First-principles data

- CdMg2Zn2O5 (C2): N12 hole effective mass (harmonic mean over directions) 0.961 m_e, median energy of optical excitations 7.786 eV, formation energy referenced to the I4̄ phases of CdZn₄O₅ and CdMg₄O₅ -5.177 meV/atom
- Cs2CdS2 (Ibam), Ga substituting for Cd, 1 in 6: r²SCAN ΔE_sub 1.16 eV
- ScHf₂Zr₄Ti (P4/mmm, tetragonal), neutral Sc antisite on the Hf site (next to 4 Ti and 8 Zr), 32-atom cell, from the pure elements: PBEsol formation energy E_f 0.00 eV
- 2H-CuAlO₂ (P6₃/mmc, hexagonal), Ag at the Al position, 1 in 8: M06-2X (remark: doubtful: the run may have ended in a false, metastable or unconverged electronic or spin state) calculated width of the largest electronic gap close to EF 3.414 eV, calculated energy gap between occupied and unoccupied states 0.000 eV, total spin moment ms of the cell 0.500 Bohr magnetons, maximum spin magnetic moment on a single atom 0.219 Bohr magnetons
- YPdAs(100) surface (Pnma, orthorhombic), 3.5 Å film: HISS+SOC calculated energy gap 0.47 eV
- Hg₃Zn₂SeTe₄(010) surface (Imm2, orthorhombic), 6.6 Å film: r²SCAN surface energy γ 0.24 J/m²
- K₂MgH₃F(100) surface (Immm, orthorhombic), 9.9 Å film: SOGGA (remark: doubtful: it includes the strain energy of another functional's geometry) surface energy γ 0.39 J/m²
- CsAuCdTe2 (C2/m), Bi substituting for Te, 1 in 12: HSE06 calculated width of the largest electronic gap close to EF 1.710 eV, calculated energy gap between occupied and unoccupied states 0.000 eV
- AgCd₂GaS₄(100) surface (I4̄2m, tetragonal), 14.4 Å film: HSE12 ionization potential 7.17 eV
- RbCuFCl₂ (I4/mcm, tetragonal): r2SCAN+D4 average volume per atom 21.1 Å³ per atom
- Sr3In2As4 (C2/m): rev-vdW-DF2 (remark: doubtful: it includes the strain energy of another functional's geometry) enthalpy of formation -0.81 eV per atom
- Ta₂W₃(112̄0) surface (R3̄m, rhombohedral), 9.0 Å film: r2SCAN+SOC calculated energy gap 0.00 eV